* In5PAsSb3 in Imm2: r2SCAN meta-GGA formation energy per atom -0.3 eV per atom
* Hf₃PtSe₈ (hafnium platinum selenide) in C2/m, monoclinic: PET-OMAD-S+D3(BJ) (machine-learned potential) formation energy per atom -1.0 eV per atom
* intermetallic FeIr₃Rh₁₂ in P4/mmm, tetragonal: MACE-MPA-0 (machine-learned potential) formation energy per atom 0.0 eV per atom
* Ba₂MgO₃ (barium magnesium oxide) in C2/c, monoclinic: r2SCAN meta-GGA formation energy per atom -2.8 eV per atom
* Fe₆BSi₂ in P6̄2m, hexagonal: HSE06 hybrid DFT (remark: doubtful: it includes the strain energy of another functional's geometry) formation energy per atom -0.1 eV per atom
* Zr₂TiIr₂RhIn₃ in Amm2, orthorhombic: r2SCAN meta-GGA formation energy per atom -0.7 eV per atom
* intermetallic Y₆Cu₄AgAu in I4/mmm, tetragonal: PET-MAD-S 1.6 (machine-learned potential) formation energy per atom -0.4 eV per atom
* Ga₂Al₂Te₃Se₃ in P1, triclinic: PET-OMat-S (machine-learned potential) formation energy per atom -0.5 eV per atom
* intermetallic Ta₃NbRu₄ in P4/mmm, tetragonal: DFT (PBEsol) formation energy per atom -0.3 eV per atom
* In₃Ga₃As₂Sb₄ in Cm, monoclinic: DFT (PBEsol) formation energy per atom -0.1 eV per atom
* intermetallic IrCo₅Ni₄ in P3m1, trigonal: PET-OMat-S (machine-learned potential) formation energy per atom 0.0 eV per atom
* Sc₇Ge₂Te₂ in Imm2, orthorhombic: r2SCAN meta-GGA formation energy per atom -0.9 eV per atom